Mn2CoGe in F-43m, 12 GPa by r²SCAN (remark: doubtful: the cells may be in different spin or electronic states, so their differences needn't come from the stated change) -> volume strain εV -14.58 %
InAl3N3P in Cm by HSE -> cell volume per atom 15.1 Å^3/atom
Ba2ScC4 in I4/mmm by BLYP -> density of states within about 0.2 eV of the Fermi energy 0.697 states/eV per atom
Hf2N2Se in P63/mmc by SevenNet-l3i5 (machine-learned potential) -> G_VRH 57.23 GPa, E_VRH 152.5 GPa, elastic stiffness constant C11 244.9 GPa, elastic stiffness constant C12 142.2 GPa, elastic stiffness constant C13 94.57 GPa, elastic stiffness constant C33 224.2 GPa